1. PdAs2, (001) film, about 9 Å thick, with P for the outermost As: r²SCAN density of states within about 0.2 eV of the Fermi level 0.260 states/eV per atom
2. (110)-oriented Al3Cu2Ag surface (P2/m), 7.1 Å thick film: LDA density of states within about 0.2 eV of the Fermi level 0.267 states/eV per atom
3. (110)-oriented B1 ScS surface, 3.6 Å thick film: r2SCAN+rVV10 density of states within about 0.2 eV of the Fermi level 0.913 states/eV per atom
4. (11-20)-oriented NbCrC2 surface (P-6m2), 8.7 Å thick film: PBE (remark: doubtful) density of states within about 0.2 eV of the Fermi level 0.746 states/eV per atom
5. ordered InP0.5As0.5 (R-3m): PBEsol density of states within about 0.2 eV of the Fermi level 0.506 states/eV per atom, mean Fermi velocity 7.474 10⁵ m/s
6. D022-ordered Ni3Cr: revPBE (remark: not the ground state) density of states within about 0.2 eV of the Fermi level 0.940 states/eV per atom, mean Fermi velocity 2.505 10⁵ m/s, spin polarisation near the Fermi level 42.75 %, largest spin moment on one atom 1.520 μB
7. Cr3NbC4 (C2/m): PBE density of states within about 0.2 eV of the Fermi level 0.650 states/eV per atom, spin polarisation near the Fermi level 30.64 %, largest spin moment on one atom 1.705 μB
8. Zr3Cd (Pm-3m), (111) surface, 10.1 Å film: PBEsol density of states within about 0.2 eV of the Fermi level 1.200 states/eV per atom
9. (111)-oriented bcc Mo surface, 9.9 Å thick film: r²SCAN density of states within about 0.2 eV of the Fermi level 0.692 states/eV per atom
10. L12 MgAg3 (Pm-3m): PBE+D3(BJ) density of states within about 0.2 eV of the Fermi level 0.293 states/eV per atom
11. (010)-oriented WTa surface (Cmmm), 11.6 Å thick film: PBE density of states within about 0.2 eV of the Fermi level 0.809 states/eV per atom
12. ordered PtGe0.5Si0.5 (Pmma): vdW-DF density of states within about 0.2 eV of the Fermi level 0.183 states/eV per atom